compound, symmetry, system, method, result, measured
Ag2BeGeO4, "I-4, No. 82", -, "AMSET without the carriers' screening of phonons (r2SCAN's bands fitted to HSE06's, with spin-orbit coupling)", share of polar phonons in the pure crystal's scattering of electrons at 600 K 98 %; ratio of the best axis's peak power factor with electrons at 600 K by AMSET to the worst axis's at that doping 1.1; peak power factor with electrons at 600 K by AMSET along the best axis 2.4 μW/(cm K²); conductivity with 10¹⁹ electrons per cm³ at 600 K by AMSET 28 S/cm; mobility with 10¹⁹ electrons per cm³ at 600 K by AMSET 17 cm²/(V s), -
melilite-type Ca2BeSi2O7, -, -, revTPSS, net magnetic moment 0.0 μB/atom, -
SrNi2Al9, "P6/mmm, No. 191", -, "r2SCAN, from the optical spectrum", plasma energy of the free electrons 4.23 eV, -
PbHg2O4, "C2/m, No. 12", -, DFT-r2SCAN, lattice thermal conductivity in its best direction at 300 K by the Boltzmann equation in r2SCAN 10.38 W/(m K), -
Rb2Sn2S3, "I2_13, No. 199", -, r2SCAN+rVV10, density 3.41 g/cm³; energy above competing phases 60 meV/atom; cohesive energy 3.45 eV/atom, -
BeSnSb2, "I-42d, No. 122", -, r2SCAN+rVV10, lattice thermal conductivity in its best direction at 300 K by the Boltzmann equation in r2SCAN 20.99 W/(m K), -
TiTa2Mo, "Immm, No. 71", -, r2SCAN+rVV10, density 12.38 g/cm³; energy above competing phases 55 meV/atom; cohesive energy 6.96 eV/atom; states at Fermi level 1.00 per eV per atom, -
chalcopyrite CuGaS2, I-42d, -, DFT-r2SCAN, static dielectric constant 10, static permittivity 7.6
Cd3In2Se6, R3, -, "r2SCAN+rVV10 with the gap of HSE06, with independent particles", highest principal long-wave refractive index 2.54; energy of the single oscillator that stands for its dispersion 4.7 eV, -
β-yttrium fluoride, -, (121) facet, DFT-r2SCAN, surface energy 0.8 J/m2, -
Fe3NiP2, "Pmm2, No. 25", -, DFT-r2SCAN, density 7.21 g/cm³; energy above competing phases 17 meV/atom; cohesive energy 4.60 eV/atom; states at Fermi level 0.36 per eV per atom, -
GaAl3As4, "P-43m, No. 215", -, DFT-r2SCAN, lattice thermal conductivity along a at 300 K by the Boltzmann equation in r2SCAN 48.48 W/(m K); lattice thermal conductivity along b at 300 K by the Boltzmann equation in r2SCAN 48.48 W/(m K); lattice thermal conductivity along c at 300 K by the Boltzmann equation in r2SCAN 48.48 W/(m K); free path beyond which half of the heat is carried at 300 K by the Boltzmann equation in r2SCAN 288.9 nm; mean lattice thermal conductivity with one isotope of each element at 300 K by the Boltzmann equation in r2SCAN 49.28 W/(m K); share of the heat-carrying phonons' scattering that is by four-phonon collisions at 300 K by the Boltzmann equation in r2SCAN 11.0 %, -